First-principles data

1. Cr₃Li₃SiO₈ (space group R3̄m): r2SCAN+U net moment 0.0 μB per atom